Simulation summary

LaCo2Ga2 (space group P4/nmm, tetragonal) | PET-OMat-S (machine-learned potential) | formation energy from the elements -0.36 eV atom⁻¹
ScAgSe2 (space group C2/m, monoclinic) | PBEsol (remark: doubtful) | relative permittivity εr (electronic contribution, averaged over directions) 10.66 | mean long-wavelength refractive index 3.266
Sr3NiN2O (space group P4/mmm, tetragonal) | PBEsol+SOC | magnetization M 0.00 μB per atom
PtCo2Cu2Al5 (space group C2/m) | r²SCAN | average Pt-site bond length (10 nearest neighbors) 2.584 Å
IrBr2I2 (space group Cmmm) | rev-vdW-DF2 | density of states N(E) averaged over approximately EF ± 0.2 eV 0.926 states/eV per atom
Sr4MgS5 (space group I4/mmm, tetragonal) | PET-OMat-S (machine-learned potential) | formation energy from the elements -1.94 eV atom⁻¹
Nd3FeSn (space group Pm-3m, cubic) | r²SCAN (remark: doubtful) | formation energy from the elements 0.00 eV atom⁻¹
Sn3P4 (space group P-43m, cubic) | OFR2 | formation energy from the elements 0.03 eV atom⁻¹
LaAsO3 (space group R3m, rhombohedral) | r²SCAN+D3(BJ) (remark: doubtful: it relaxed to a cell whose proportions differ from the given one's by over 8%) | cell volume per atom 19.5 Å³/atom
ordered Hf0.5Zr0.5S (space group Pmma, orthorhombic) | r²SCAN | cell volume per atom 17.3 Å³/atom
Co4NiPt4Cu (space group Cm, monoclinic), 4.5 GPa | r²SCAN | cell volume per atom 12.7 Å³/atom
C6H18Cr2N12 (space group R-3, rhombohedral), uniaxial strain ε = +1.6% along [1-100] | SOGGA11 | largest on-site spin moment 2.881 Bohr magnetons